Within r²SCAN+rVV10, N2TeS2 [C2/m] is found to have an atomic volume of 24 Å3/atom.